Computed values

At the revPBE+D3 level, cubic Laves phase HfZn2 shows a spin moment of Hf of 0.45 μB.

According to PBE, C14 HfMn2 has a spin moment of Hf of 0.11 μB and a spin moment of Mn of 1.13 μB.